First-principles data

Task: estimate the DFT-r2SCAN result for Zn3Pt2Rh (P4/mmm).
Answer: width of the energy range where the principal components of Re ε differ in sign 0.00 eV and average interband dielectric loss factor ε″ over the 800–2500 nm band 33

Q: What does DFT-r2SCAN give for ScMg3Zn4 (I4/mmm)?
A: The width of the energy range where the principal components of Re ε differ in sign is 0.00 eV and the average interband dielectric loss factor ε″ over the 800–2500 nm band is 51.

Q: What does DFT-r2SCAN give for SnNi2As (Pmmn)?
A: The width of the energy range where the principal components of Re ε differ in sign is 0.00 eV and the average interband dielectric loss factor ε″ over the 800–2500 nm band is 26.

Q: What does DFT-r2SCAN give for Al9Rh2La (I41/amd)?
A: The width of the energy range where the principal components of Re ε differ in sign is 0.00 eV and the average interband dielectric loss factor ε″ over the 800–2500 nm band is 48.

Task: estimate the DFT-r2SCAN result for Sc8AsSe4S3 (R-3m).
Answer: width of the energy range where the principal components of Re ε differ in sign 0.25 eV and average interband dielectric loss factor ε″ over the 800–2500 nm band 15

Task: estimate the DFT-r2SCAN result for Ga4Ag5Cu (C2/m).
Answer: width of the energy range where the principal components of Re ε differ in sign 0.00 eV and average interband dielectric loss factor ε″ over the 800–2500 nm band 63

Task: estimate the DFT-r2SCAN result for ordered Mg2.5Zn0.5Pd (Pbam).
Answer: width of the energy range where the principal components of Re ε differ in sign 0.00 eV and average interband dielectric loss factor ε″ over the 800–2500 nm band 46

Task: estimate the DFT-r2SCAN result for Pt9Sc2Ba (R-3m).
Answer: width of the energy range where the principal components of Re ε differ in sign 0.00 eV and average interband dielectric loss factor ε″ over the 800–2500 nm band 48